With DFT (r2SCAN), we obtain for Hf4ZrTi3O4 (Cm) (-1.6% biaxial strain in the (010) plane) (remark: doubtful) an energy relative to the unstrained cell of 9.489 meV/atom. Calculations on intermetallic VMnCo4Ga2 (R-3m, #166) (under biaxial strain of +1.5% in the (0001) plane) with PET-OMat-S (machine-learned potential) yield an energy relative to the unstrained cell of 5.850 meV/atom and a mean in-plane stress, positive in tension of 5.092 GPa. With DFT (r2SCAN), we obtain for Sn8GePb7 (P-4, #81) (under biaxial strain of -1.6% in the (110) plane) (remark: doubtful) an energy relative to the unstrained cell of 3.931 meV/atom. Calculations on Hg3Zn2S5 (R3m) (+1% biaxial strain in the (11-20) plane) with MACE-MPA-0+D3(BJ) (machine-learned potential) yield an energy relative to the unstrained cell of 1.419 meV/atom and a mean in-plane stress, positive in tension of 0.977 GPa. Calculations on SnPb5S5Se (Pm, #6) ([100] axis strained uniaxially by -1%) with DFT (PBEsol) yield an energy relative to the unstrained cell of 0.539 meV/atom and a uniaxial stress, positive in tension of -0.607 GPa. With r2SCAN+SOC, we obtain for phi-In2Ag (I4/mcm, #140) ([001] axis strained uniaxially by +0.75%) (remark: doubtful: the k-mesh, or the interpolation on it, may be too coarse) an energy relative to the unstrained cell of 0.108 meV/atom and a uniaxial stress, positive in tension of 0.477 GPa. Calculations on Pb3STeSe (C2/m, #12) (+2.4% biaxial strain parallel to (100), zero out-of-plane strain) with DFT (r2SCAN) yield an energy relative to the unstrained cell of 10.46 meV/atom and a mean in-plane stress, positive in tension of 2.087 GPa. With GFN1-xTB (tight binding), we obtain for rhombohedral graphite (C) (R-3m, #166) ([1-100] axis strained uniaxially by +2.4%) an energy relative to the unstrained cell of 15.90 meV/atom and a uniaxial stress, positive in tension of 24.59 GPa. With CHGNet 0.3.0 (machine-learned potential), we obtain for Mo4MnGaSe8 (molybdenum manganese gallium selenide) (F-43m, #216) (under biaxial strain of -1% in the (111) plane) an energy relative to the unstrained cell of 1.421 meV/atom and a mean in-plane stress, positive in tension of -1.040 GPa. With EAM (force field), we obtain for awaruite (FeNi3) (under biaxial strain of +4.5% in the (111) plane) an energy relative to the unstrained cell of 57.76 meV/atom and a mean in-plane stress, positive in tension of 15.63 GPa. With DFT (r2SCAN), we obtain for Pb4GeS2Se3 (R-3m, #166) (under biaxial strain of -1% in the (11-20) plane) an energy relative to the unstrained cell of 1.854 meV/atom and a mean in-plane stress, positive in tension of -1.124 GPa. Calculations on Zn5Cd3Se4Te4 (R3m, #160) ([0001] axis strained uniaxially by -2.25%) with DFT (r2SCAN) yield an energy relative to the unstrained cell of 3.645 meV/atom and a uniaxial stress, positive in tension of -1.760 GPa. Calculations on GaInAl2N4 (gallium indium aluminum nitride) (C2/m, #12) (+1.5% uniaxial deformation along [001], cell otherwise fixed) with DFT (PBEsol) yield an energy relative to the unstrained cell of 2.638 meV/atom and a uniaxial stress, positive in tension of 5.854 GPa. With MACE-MPA-0 (machine-learned potential), we obtain for intermetallic MnFe3PtNi3 (Cm, #8) (sheared by +2.4% between the [010] and [001] axes) (remark: not the ground state) an energy relative to the unstrained cell of 2.039 meV/atom and a shear stress of 2.236 GPa. With PET-OMat-S (machine-learned potential), we obtain for Mo3Sb7 (Im-3m) (+2% uniaxial strain along [001]) an energy relative to the unstrained cell of 3.437 meV/atom and a uniaxial stress, positive in tension of 2.436 GPa. With Tersoff (force field), we obtain for Ge (P43212) (+3% biaxial strain in the (100) plane, other dimensions held) an energy relative to the unstrained cell of 10.04 meV/atom and a mean in-plane stress, positive in tension of 2.466 GPa.